{"compound": "Ba3Au2Al3", "space_group": "Cmcm", "method": "r²SCAN", "states at Fermi level with spin-orbit coupling [per eV per atom]": 0.61}